{"compound": "MgRhSb", "space_group": "F-43m", "method": "r2SCAN", "density ρ [g/cm3]": 6.93, "formation energy with respect to competing phases [meV atom⁻¹]": 31, "atomization energy per atom [eV atom⁻¹]": 3.81, "density of states at the Fermi level [per eV per atom]": 0.56}
{"compound": "MgZn3Te4", "space_group": "P-4m2", "method": "r²SCAN+rVV10", "density ρ [g/cm3]": 5.16, "formation energy with respect to competing phases [meV atom⁻¹]": 12, "atomization energy per atom [eV atom⁻¹]": 2.76}
{"compound": "Co₂S₆Ta₉", "space_group": "P-62m", "method": "r2SCAN", "density ρ [g/cm3]": 10.63, "formation energy with respect to competing phases [meV atom⁻¹]": -27, "atomization energy per atom [eV atom⁻¹]": 6.64, "density of states at the Fermi level [per eV per atom]": 0.39}
{"compound": "AsLa₄Te₇", "space_group": "P-4m2", "method": "r²SCAN+rVV10", "density ρ [g/cm3]": 6.83, "formation energy with respect to competing phases [meV atom⁻¹]": 12, "atomization energy per atom [eV atom⁻¹]": 4.73, "density of states at the Fermi level [per eV per atom]": 0.15}
{"compound": "Mg18Hg17BeS36", "space_group": "C2", "method": "r2SCAN", "density ρ [g/cm3]": 4.84, "formation energy with respect to competing phases [meV atom⁻¹]": 43, "atomization energy per atom [eV atom⁻¹]": 3.01}
{"compound": "Ba₂O₃Pd", "space_group": "Immm", "method": "r²SCAN+rVV10", "density ρ [g/cm3]": 6.87, "formation energy with respect to competing phases [meV atom⁻¹]": -67, "atomization energy per atom [eV atom⁻¹]": 5.15}
{"compound": "Cu₂SbSc₅", "space_group": "I4/mcm", "method": "r2SCAN", "density ρ [g/cm3]": 4.80, "formation energy with respect to competing phases [meV atom⁻¹]": 16, "atomization energy per atom [eV atom⁻¹]": 4.27, "density of states at the Fermi level [per eV per atom]": 1.03}
{"compound": "FTi₁₆", "space_group": "P-3m1", "system": "non-spin-polarized", "method": "r2SCAN", "density ρ [g/cm3]": 4.61, "atomization energy per atom [eV atom⁻¹]": 4.68, "density of states at the Fermi level [per eV per atom]": 0.983}